First-principles data

Formula & Symmetry & Case & Theory & Remark & Result & lab value \\
\hline
orthorhombic Ca2Ga2O5 & Ima2, #46 & - & r²SCAN & - & calculated band gap 2.91 eV & - \\
orthorhombic Al6Rh5Ru & Immm, #71 & (0 0 1) face, 12.6 Å film & HSE03 & - & calculated band gap 0.00 eV & - \\
WO3 & Pm-3m & - & HSE & - & calculated widest DOS gap near the Fermi level E_F 1.702 eV; calculated energy gap between occupied and unoccupied states 1.702 eV & WO3 (P21/c): band gap 2.75 eV \\
orthorhombic HfN2Ti2 & Immm, #71 & - & HSE12s+SOC & - & density of electronic states g(E) within roughly 0.2 eV on either side of the Fermi level 0.319 states/eV per atom & - \\
WCo & P63/mmc & (10-10) surface, 4.1 Å film & SevenNet-0 (machine-learned potential) & - & surface energy per unit area 3.09 J/m² & - \\
BSe (boron monoselenide) & - & nanosheet & HSE03 & - & CBM depth below vacuum 2.72 eV & - \\
tetragonal N3Sc2Y & P4/nmm, #129 & (0 0 1) face, 13.8 Å film & vdW-DF-cx & doubtful: it includes the strain energy of another functional's geometry & surface energy per unit area 1.05 J/m² & - \\
tetragonal PdF4 (palladium(IV) fluoride) & I41md, #109 & silver-on-palladium substitution, 1 in 8 & PET-OMat-S (machine-learned potential) & - & substitution energy E_sub 1.80 eV & - \\
TiRuO3 & P21/m & (110) surface, 10.8 Å film & HSE & - & CBM depth below vacuum 3.63 eV & - \\
orthorhombic C2V3 & Cmcm, #63 & - & r²SCAN & - & mean atomic volume 9.7 Å3/atom & - \\
monoclinic BaO8Sn3Sr & Cm, #8 & - & HSE & - & calculated band gap 3.85 eV & - \\
orthorhombic Co5Ta & Cmmm, #65 & - & LDA & - & density of electronic states g(E) within roughly 0.2 eV on either side of the Fermi level 1.156 states/eV per atom; spin polarisation of the electronic states near the Fermi level -36.68 %; largest atomic spin magnetic moment 1.150 μB & - \\